NaMnP (sodium manganese phosphide) [P4/nmm] | r2SCAN+rVV10 | largest atom-resolved magnetic moment: 3.73 μ_B | saturation magnetization: 0.00 T | E(lowest non-FM order) − E(FM): -546 meV per magnetic atom [experimental value: ordered moment = 3.65 μB (PbFCl type, for Mn, extrapolated to 0 K)]
CeGdAs [I4/mmm] | r2SCAN | largest atom-resolved magnetic moment: 7.26 μ_B | saturation magnetization: 1.08 T | magnitude of the spin polarization at the Fermi level: 46 %